We ran LAK ΔSCF on r2SCAN geometries on an O atom (of a hydroxyl; neighbours Ga at 1.92 Å (which has 5 O), Ga at 2.06 Å (5 O); H at 0.979 Å; 0.98 Å from the defect) at interstitial H (charge -1; as a hydroxyl; nearest metals Ga at 2.4 Å, Ga at 2.6 Å, Zn at 2.9 Å, In at 2.9 Å and Zn at 3.0 Å) in amorphous InGaZnO4 (remark: a learned potential made the glass; it may ionize in a larger cell; metals trap two of the electrons, and in HSE06 such forms are almost never as stable as charge +1; includes a lasting rearrangement of the glass; without the cell's charged background, about 0.2 eV higher per unit of positive charge) and found that its ΔBE(O 1s) relative to the O mean in the defect-free film is 1.98 eV.